Computed values

1. YAlGeO5 (Pbam), free carriers (electrons): r²SCAN + spin-orbit coupling thermopower S with 1e+18 carriers/cm³ at 900 K -552 uV/K, thermopower S with 1e+19 carriers/cm³ at 900 K -356 uV/K, thermopower S with 1e+20 carriers/cm³ at 900 K -173 uV/K, thermopower S with 1e+21 carriers/cm³ at 900 K -63 uV/K
2. Sr2Sb (I4/mmm), holes: HSE06 + spin-orbit coupling thermopower S with 1e+18 carriers/cm³ at 900 K -22 uV/K, thermopower S with 1e+19 carriers/cm³ at 900 K -21 uV/K, thermopower S with 1e+20 carriers/cm³ at 900 K -12 uV/K, thermopower S with 1e+21 carriers/cm³ at 900 K 34 uV/K
3. beta-Lu2Si2O7, free carriers (electrons): r²SCAN + spin-orbit coupling thermopower S with 1e+18 carriers/cm³ at 900 K -544 uV/K, thermopower S with 1e+19 carriers/cm³ at 900 K -348 uV/K, thermopower S with 1e+20 carriers/cm³ at 900 K -164 uV/K
4. Cu2CdSnSeS3 (Cm), free holes: r²SCAN + spin-orbit coupling (remark: The undoped crystal's own electrons and holes change the coefficient by 10 μV/K or more up to 10¹⁸ per cm³ at 300 K, up to 10¹⁹ at 600 K and up to 10²⁰ at 900 K, and the second set's often at heavier doping and lower temperature too. Those values, of which some even have their sign reversed, hang on the gap, and on giving electrons and holes the same relaxation time. r2SCAN usually makes a gap too narrow. HSE06 gives these bands a gap of 0.97 eV) thermopower S with 1e+18 carriers/cm³ at 900 K -81 uV/K, thermopower S with 1e+19 carriers/cm³ at 900 K -6 uV/K, thermopower S with 1e+20 carriers/cm³ at 900 K 306 uV/K, thermopower S with 1e+21 carriers/cm³ at 900 K 173 uV/K
5. Ba2YTaO6 (I4/m), electrons: r²SCAN + spin-orbit coupling thermopower S with 1e+18 carriers/cm³ at 900 K -745 uV/K, thermopower S with 1e+19 carriers/cm³ at 900 K -547 uV/K, thermopower S with 1e+20 carriers/cm³ at 900 K -351 uV/K, thermopower S with 1e+21 carriers/cm³ at 900 K -166 uV/K
6. CuPt-ordered InGaAs2 (R3m), holes: r²SCAN + spin-orbit coupling (remark: The undoped crystal's own electrons and holes change the coefficient by 10 μV/K or more up to 10¹⁸ per cm³ at 300 K, up to 10¹⁹ at 600 K and up to 10¹⁹ at 900 K, and the second set's often at heavier doping and lower temperature too. Those values, of which some even have their sign reversed, hang on the gap, and on giving electrons and holes the same relaxation time. r2SCAN usually makes a gap too narrow. HSE06 gives these bands a gap of 0.38 eV) thermopower S with 1e+18 carriers/cm³ at 900 K -62 uV/K, thermopower S with 1e+19 carriers/cm³ at 900 K 102 uV/K, thermopower S with 1e+20 carriers/cm³ at 900 K 226 uV/K, thermopower S with 1e+21 carriers/cm³ at 900 K 101 uV/K
7. KAl(CO3)(OH)2 (Cmcm), holes: r²SCAN + spin-orbit coupling thermopower S with 1e+18 carriers/cm³ at 900 K 806 uV/K, thermopower S with 1e+19 carriers/cm³ at 900 K 607 uV/K, thermopower S with 1e+20 carriers/cm³ at 900 K 409 uV/K, thermopower S with 1e+21 carriers/cm³ at 900 K 211 uV/K
8. coloradoite (HgTe), free carriers (electrons): r²SCAN + spin-orbit coupling (remark: The undoped crystal's own electrons and holes change the coefficient by 10 μV/K or more up to 10¹⁸ per cm³ at 300 K, up to 10¹⁹ at 600 K and up to 10¹⁹ at 900 K, and the second set's often at heavier doping and lower temperature too. Those values hang on the gap, and on giving electrons and holes the same relaxation time. r2SCAN can close a real gap. HSE06 gives these bands no gap) thermopower S with 1e+18 carriers/cm³ at 900 K -42 uV/K, thermopower S with 1e+19 carriers/cm³ at 900 K -72 uV/K, thermopower S with 1e+20 carriers/cm³ at 900 K -94 uV/K
9. CaZn(AsO4)F (C2/c), free holes: HSE06 + spin-orbit coupling thermopower S with 1e+18 carriers/cm³ at 900 K 816 uV/K, thermopower S with 1e+19 carriers/cm³ at 900 K 618 uV/K, thermopower S with 1e+20 carriers/cm³ at 900 K 420 uV/K, thermopower S with 1e+21 carriers/cm³ at 900 K 222 uV/K
10. Ca2BN2H (Pnma), electrons: HSE06 + spin-orbit coupling thermopower S with 1e+18 carriers/cm³ at 900 K -747 uV/K, thermopower S with 1e+19 carriers/cm³ at 900 K -549 uV/K, thermopower S with 1e+20 carriers/cm³ at 900 K -352 uV/K, thermopower S with 1e+21 carriers/cm³ at 900 K -166 uV/K
11. InAlS3 (Cmc21), free holes: r²SCAN + spin-orbit coupling thermopower S with 1e+18 carriers/cm³ at 900 K 755 uV/K, thermopower S with 1e+19 carriers/cm³ at 900 K 557 uV/K, thermopower S with 1e+20 carriers/cm³ at 900 K 360 uV/K, thermopower S with 1e+21 carriers/cm³ at 900 K 172 uV/K
12. α-BeBr2, free carriers (electrons): HSE06 + spin-orbit coupling thermopower S with 1e+18 carriers/cm³ at 900 K -625 uV/K, thermopower S with 1e+19 carriers/cm³ at 900 K -428 uV/K, thermopower S with 1e+20 carriers/cm³ at 900 K -244 uV/K, thermopower S with 1e+21 carriers/cm³ at 900 K -112 uV/K
13. MgCdO2 (Cm), free holes: r²SCAN + spin-orbit coupling thermopower S with 1e+18 carriers/cm³ at 900 K 785 uV/K, thermopower S with 1e+19 carriers/cm³ at 900 K 591 uV/K, thermopower S with 1e+20 carriers/cm³ at 900 K 393 uV/K, thermopower S with 1e+21 carriers/cm³ at 900 K 198 uV/K
14. LaTe2 (Pma2), free holes: r²SCAN + spin-orbit coupling (remark: The undoped crystal's own electrons and holes change the coefficient by 10 μV/K or more up to 10²⁰ per cm³ at 300 K, up to 10²⁰ at 600 K and up to 10²⁰ at 900 K, and the second set's often at heavier doping and lower temperature too. Those values hang on the overlap, and on giving electrons and holes the same relaxation time. r2SCAN can close a real gap. HSE06 gives these bands no gap) thermopower S with 1e+18 carriers/cm³ at 900 K 72 uV/K, thermopower S with 1e+19 carriers/cm³ at 900 K 74 uV/K, thermopower S with 1e+20 carriers/cm³ at 900 K 82 uV/K, thermopower S with 1e+21 carriers/cm³ at 900 K 38 uV/K
15. Ca3(BO3)2 (R-3c), electrons: HSE06 + spin-orbit coupling thermopower S with 1e+18 carriers/cm³ at 900 K -556 uV/K, thermopower S with 1e+19 carriers/cm³ at 900 K -359 uV/K, thermopower S with 1e+20 carriers/cm³ at 900 K -175 uV/K
16. Mg4CdS5 (I-4m2), free carriers (electrons): HSE06 + spin-orbit coupling thermopower S with 1e+18 carriers/cm³ at 900 K -469 uV/K, thermopower S with 1e+19 carriers/cm³ at 900 K -274 uV/K, thermopower S with 1e+20 carriers/cm³ at 900 K -104 uV/K
17. alpha-SrGeO3, free holes: HSE06 + spin-orbit coupling thermopower S with 1e+18 carriers/cm³ at 900 K 819 uV/K, thermopower S with 1e+19 carriers/cm³ at 900 K 620 uV/K, thermopower S with 1e+20 carriers/cm³ at 900 K 422 uV/K, thermopower S with 1e+21 carriers/cm³ at 900 K 225 uV/K
18. Ba2Ta2O7 (Imma), free holes: r²SCAN + spin-orbit coupling thermopower S with 1e+18 carriers/cm³ at 900 K 792 uV/K, thermopower S with 1e+19 carriers/cm³ at 900 K 594 uV/K, thermopower S with 1e+20 carriers/cm³ at 900 K 396 uV/K, thermopower S with 1e+21 carriers/cm³ at 900 K 202 uV/K
19. LaGeBO5 (P31), electrons: r²SCAN + spin-orbit coupling thermopower S with 1e+18 carriers/cm³ at 900 K -682 uV/K, thermopower S with 1e+19 carriers/cm³ at 900 K -485 uV/K, thermopower S with 1e+20 carriers/cm³ at 900 K -291 uV/K, thermopower S with 1e+21 carriers/cm³ at 900 K -119 uV/K
20. rock-salt YSb (Fm-3m), electrons: HSE06 + spin-orbit coupling thermopower S with 1e+18 carriers/cm³ at 900 K -22 uV/K, thermopower S with 1e+19 carriers/cm³ at 900 K -22 uV/K, thermopower S with 1e+20 carriers/cm³ at 900 K -24 uV/K, thermopower S with 1e+21 carriers/cm³ at 900 K -30 uV/K
21. Sb4Se3S3 (Pmc21), free holes: r²SCAN + spin-orbit coupling (remark: The undoped crystal's own electrons and holes change the coefficient by 10 μV/K or more up to 10¹⁸ per cm³ at 900 K, and the second set's often at heavier doping and lower temperature too. Those values hang on the gap, and on giving electrons and holes the same relaxation time. r2SCAN usually makes a gap too narrow. HSE06 gives these bands a gap of 1.40 eV) thermopower S with 1e+18 carriers/cm³ at 900 K 476 uV/K, thermopower S with 1e+19 carriers/cm³ at 900 K 529 uV/K, thermopower S with 1e+20 carriers/cm³ at 900 K 335 uV/K, thermopower S with 1e+21 carriers/cm³ at 900 K 153 uV/K
22. HgZnSeS (R3m), free holes: r²SCAN + spin-orbit coupling (remark: The undoped crystal's own electrons and holes change the coefficient by 10 μV/K or more up to 10¹⁸ per cm³ at 600 K and up to 10¹⁹ at 900 K, and the second set's often at heavier doping and lower temperature too. Those values hang on the gap, and on giving electrons and holes the same relaxation time. r2SCAN usually makes a gap too narrow. HSE06 gives these bands a gap of 1.18 eV) thermopower S with 1e+18 carriers/cm³ at 900 K 33 uV/K, thermopower S with 1e+19 carriers/cm³ at 900 K 482 uV/K, thermopower S with 1e+20 carriers/cm³ at 900 K 311 uV/K, thermopower S with 1e+21 carriers/cm³ at 900 K 142 uV/K
23. Cu2ZnSiTe2Se2 (Fmm2), free carriers (electrons): r²SCAN + spin-orbit coupling (remark: The undoped crystal's own electrons and holes change the coefficient by 10 μV/K or more up to 10¹⁸ per cm³ at 600 K and up to 10¹⁹ at 900 K, and the second set's often at heavier doping and lower temperature too. Those values hang on the gap, and on giving electrons and holes the same relaxation time. r2SCAN usually makes a gap too narrow. HSE06 gives these bands a gap of 0.85 eV) thermopower S with 1e+18 carriers/cm³ at 900 K -94 uV/K, thermopower S with 1e+19 carriers/cm³ at 900 K -194 uV/K, thermopower S with 1e+20 carriers/cm³ at 900 K -143 uV/K
24. Ba2Sr(BO3)2 (C2/m), free holes: r²SCAN + spin-orbit coupling thermopower S with 1e+18 carriers/cm³ at 900 K 827 uV/K, thermopower S with 1e+19 carriers/cm³ at 900 K 628 uV/K, thermopower S with 1e+20 carriers/cm³ at 900 K 430 uV/K, thermopower S with 1e+21 carriers/cm³ at 900 K 235 uV/K